CrB-type HfAl by PBEsol → bulk modulus K 124 GPa
Pb2Ge3 [C2/m] by PET-OMAD-S (machine-learned potential) → bulk modulus K 44 GPa
hexagonal TaWSe₂Te₂ [P6̄m2] by optB88-vdW → bulk modulus K 40 GPa
tetragonal BaSrSb [P4/nmm] by PET-OMat-S (machine-learned potential) → bulk modulus K 25 GPa